Computed values

gas-phase ligand exchange between YCl<sub>3</sub> and AlH<sub>3</sub> to form YHCl<sub>2</sub> and AlH<sub>2</sub>Cl
functional: ωB97X-D3(BJ)
Y-H distance (new bond in the first product): 1.97 Å
Y-H Mayer bond order (new bond in the first product): 0.95
Hirshfeld charge on the Y in the first product: 0.86 e
Al-Cl distance (new bond in the second product): 2.10 Å
Al-Cl Mayer bond order (new bond in the second product): 1.18
Hirshfeld charge on the Al in the second product: 0.52 e

gaseous YH(OMe)2, name: hydridodimethoxoyttrium
functional: ωB97X-D3(BJ)
Y-H distance (center to ligand): 2.036 Å
Y-O distance (center to ligand): 2.017 Å
H-Y-O angle: 119 degrees
O-Y-O angle: 123 degrees